First-principles data

compound, space group, system, method, remark, result
KHSe3(001) surface, "P-1, triclinic", 12.6 Å film, HSEsol, -, calculated minimum direct energy gap 1.943 eV
Rb2MgZn2Se4(010) surface, "C2/m, monoclinic", 8.0 Å film, HISS, -, IP 5.31 eV
RaCd2P2, P-3m1, -, PET-MAD-S 1.6 (machine-learned potential), -, average volume per atom 27.2 Å³ per atom
In6GaP3As4, "R3m, rhombohedral", "germanium incorporated on the indium sublattice (site 3 of 6), 5.56% Ge", HSEsol, doubtful, total spin magnetic moment of the cell 0.000 Bohr magnetons; highest spin magnetic moment among all atomic sites 0.000 Bohr magnetons
In2PbBr6, "R3, rhombohedral", "zinc incorporated on the indium sublattice (site 1 of 2), 1 in 8", DFT-HSE06, -, substitution energy E_sub 1.31 eV
V3Mo2, "R-3m, rhombohedral", -, DFT-r2SCAN, -, average DOS within approximately ±0.4 eV of the Fermi level 0.918 states/eV per atom
TiPt3S3Se5, Cm, "Bi substituting for Se (site 5 of 5), 1 in 10", r²SCAN+D3(BJ), -, unit-cell parameter a 22.51 Å; b lattice parameter 3.630 Å; c lattice constant 6.202 Å; average distance from the dopant site to its 3 nearest neighbors 2.731 Å; relative variation of the volume per atom -0.480 %
V7Rh(100) surface, "I4/mmm, tetragonal", 8.4 Å film, DFT-r2SCAN, -, surface formation energy 2.81 J/m2
RbCo3O6(010) surface, "C2/m, monoclinic", 8.4 Å film, DFT-PBEsol, -, magnetic moment 0.40 μB/atom
YTi3O6, R3, -, DFT-r2SCAN, -, longitudinal acoustic velocity (polycrystalline average) 7.750 km/s; shear sound speed (polycrystalline) 3.776 km/s; θD from elastic constants 564.2 K
YZrBi, "I4/mmm, tetragonal", -, SevenNet-0 (machine-learned potential), -, lowest zone-center optical phonon frequency (negative if imaginary) 45.75 cm-1
CaMn2Bi2, "P-3m1, trigonal", "gallium incorporated on the manganese sublattice, 1 in 12", TM, -, total spin magnetic moment of the cell 5.915 Bohr magnetons; highest spin magnetic moment among all atomic sites 4.156 Bohr magnetons